DFT results

- orthorhombic Cd2ZnS3 (cadmium zinc sulfide) [Imm2]: the RPA on formation and cohesion (on r²SCAN's orbitals) formation energy from exact exchange plus RPA correlation (EXX+RPA) -0.86 eV atom⁻¹, RPA cohesive energy 2.75 eV atom⁻¹
- Mg2InSbO6 [R3]: the RPA on formation and cohesion (on r²SCAN's orbitals) (remark: from fcc In) formation energy from exact exchange plus RPA correlation (EXX+RPA) -2.29 eV atom⁻¹
- cubic intermetallic Fe7Co [Im-3m]: the RPA on formation and cohesion (on r²SCAN's orbitals) (remark: from ferromagnetic hcp Co) formation energy from exact exchange plus RPA correlation (EXX+RPA) -0.061 eV atom⁻¹
- akimotoite (MgSiO3): the RPA on formation and cohesion (on r²SCAN's orbitals) formation energy from exact exchange plus RPA correlation (EXX+RPA) -3.04 eV atom⁻¹, RPA cohesive energy 5.68 eV atom⁻¹; vs experiment: formation enthalpy -1486.6 kJ/mol, or -3.0815 eV/atom (ilmenite, 298.15 K)
- trigonal V4Al2CN [P-3m1]: the RPA on formation and cohesion (on r²SCAN's orbitals) formation energy from exact exchange plus RPA correlation (EXX+RPA) -0.67 eV atom⁻¹
- Ba(ClO3)2·H2O [C2/c]: the RPA on formation and cohesion (on r²SCAN's orbitals) formation energy from exact exchange plus RPA correlation (EXX+RPA) -0.85 eV atom⁻¹, RPA cohesive energy 3.01 eV atom⁻¹; vs experiment: formation enthalpy -1048 kJ/mol for Ba(ClO3)2(H2O), or -0.9051 eV/atom (monoclinic)
- rhombohedral B6P [R-3m]: the RPA on formation and cohesion (on r²SCAN's orbitals) formation energy from exact exchange plus RPA correlation (EXX+RPA) -0.33 eV atom⁻¹, RPA cohesive energy 5.60 eV atom⁻¹; vs experiment: formation enthalpy -129.7 kJ/mol (298 K, from white phosphorus; uncertainty up to 25 kcal/mol; assumed Debye temperature used, vapour equilibrium)
- GeSi2O6 [C2/c]: the RPA on formation and cohesion (on r²SCAN's orbitals) formation energy from exact exchange plus RPA correlation (EXX+RPA) -2.62 eV atom⁻¹, RPA cohesive energy 5.68 eV atom⁻¹
- monoclinic InSnF3 (indium tin fluoride) [Cm]: the RPA on formation and cohesion (on r²SCAN's orbitals) (remark: from white Sn) formation energy from exact exchange plus RPA correlation (EXX+RPA) -2.05 eV atom⁻¹
- tetragonal Cu4TiS4 (copper titanium sulfide) [I-42m]: the RPA on formation and cohesion (on r²SCAN's orbitals) (remark: from hcp Ti) formation energy from exact exchange plus RPA correlation (EXX+RPA) -0.70 eV atom⁻¹
- Y4MgS7 [Cm]: the RPA on formation and cohesion (on r²SCAN's orbitals) formation energy from exact exchange plus RPA correlation (EXX+RPA) -2.29 eV atom⁻¹, RPA cohesive energy 5.43 eV atom⁻¹
- monoclinic MgIn2GeN4 [Pc]: the RPA on formation and cohesion (on r²SCAN's orbitals) (remark: from fcc In) formation energy from exact exchange plus RPA correlation (EXX+RPA) -0.37 eV atom⁻¹
- monoclinic KBiO2 (potassium bismuth oxide) [C2/c]: the RPA on formation and cohesion (on r²SCAN's orbitals) formation energy from exact exchange plus RPA correlation (EXX+RPA) -1.52 eV atom⁻¹
- BaAgP [P63/mmc]: the RPA on formation and cohesion (on r²SCAN's orbitals) formation energy from exact exchange plus RPA correlation (EXX+RPA) -0.85 eV atom⁻¹, RPA cohesive energy 3.48 eV atom⁻¹
- orthorhombic ZrTaP (zirconium tantalum phosphide) [Pnma]: the RPA on formation and cohesion (on r²SCAN's orbitals) (remark: from hcp Zr) formation energy from exact exchange plus RPA correlation (EXX+RPA) -1.097 eV atom⁻¹
- orthorhombic SrAu2SnS4 (strontium gold tin sulfide) [I222]: the RPA on formation and cohesion (on r²SCAN's orbitals) (remark: from white Sn) formation energy from exact exchange plus RPA correlation (EXX+RPA) -0.79 eV atom⁻¹
- CaAl2Si2-type BaMg2As2: the RPA on formation and cohesion (on r²SCAN's orbitals) formation energy from exact exchange plus RPA correlation (EXX+RPA) -1.14 eV atom⁻¹, RPA cohesive energy 3.18 eV atom⁻¹
- AuCu3-type ScIn3: the RPA on formation and cohesion (on r²SCAN's orbitals) (remark: from fcc In) formation energy from exact exchange plus RPA correlation (EXX+RPA) -0.33 eV atom⁻¹
- tetragonal BaCa2Ti2O7 (barium calcium titanium oxide) [I4/mmm]: the RPA on formation and cohesion (on r²SCAN's orbitals) (remark: from hcp Ti) formation energy from exact exchange plus RPA correlation (EXX+RPA) -3.322 eV atom⁻¹
- orthorhombic CaLaGe2 (calcium lanthanum germanide) [Amm2]: the RPA on formation and cohesion (on r²SCAN's orbitals) formation energy from exact exchange plus RPA correlation (EXX+RPA) -0.74 eV atom⁻¹
- cubic intermetallic Fe2CoSn [F-43m]: the RPA on formation and cohesion (on r²SCAN's orbitals) (remark: from ferromagnetic hcp Co and white Sn) formation energy from exact exchange plus RPA correlation (EXX+RPA) 0.042 eV atom⁻¹
- ecandrewsite (ZnTiO3): the RPA on formation and cohesion (on r²SCAN's orbitals) (remark: from hcp Ti) formation energy from exact exchange plus RPA correlation (EXX+RPA) -2.62 eV atom⁻¹; vs experiment: formation enthalpy -309.1 kcal/mol (298 K)
- YScSi [I4/mmm]: the RPA on formation and cohesion (on r²SCAN's orbitals) formation energy from exact exchange plus RPA correlation (EXX+RPA) -0.70 eV atom⁻¹, RPA cohesive energy 4.92 eV atom⁻¹
- monoclinic BiAl(BO3)2 [C2]: the RPA on formation and cohesion (on r²SCAN's orbitals) formation energy from exact exchange plus RPA correlation (EXX+RPA) -2.48 eV atom⁻¹, RPA cohesive energy 5.65 eV atom⁻¹